Q: What does rev-vdW-DF2 give for the reaction CH3CH* + O* → CH2CH* + OH* on the Ru(10-11) surface (remark: this method missed its lab check)?
A: The activation barrier from the separately adsorbed reactants is 1.26 eV.

Q: What does r2SCAN+rVV10 give for a free-standing (100) film of 12 cation layers cut from antipolar orthorhombic (Pbca) Hf0.5Zr0.5O2 (indexed on a 10.0 × 5.2 × 5.1 Å cell, Hf and Zr in alternate planes, bare) (remark: not checked against measurements)?
A: The surface energy (mean of both faces) is 2.23 J/m2, the energy relative to the bulk monoclinic (P21/c) phase is 329.7 meV per cation, the energy of the crystal that it was cut from relative to the bulk monoclinic (P21/c) phase is 21.6 meV per cation and the magnitude of the difference between its faces' vacuum levels is 0.00 eV.

Task: estimate the DFT-r2SCAN result for an O atom (bonded to 1 In, 1 Ga and 1 Zn at 1.82 to 2.04 Å) in amorphous InGaZnO4 of low density (4.75 g/cm³) (defect-free, quenched sample 2) (remark: such values missed their lab check; a learned potential made the glass).
Answer: quadrupole coupling C_Q of ¹⁷O 5.57 MHz and field-gradient asymmetry η 0.17

Task: estimate the optB88-vdW//r2SCAN+rVV10 result for the reaction BuPO3H2 → PC4H11O2* + O* (BuPO3H2 = butylphosphonic acid) on bare (110) face of molybdenum (1.12 nm² supercell) (remark: not checked against measurements).
Answer: reaction energy (from the separated reactants to the adsorbed products, with the surface annealed) -3.33 eV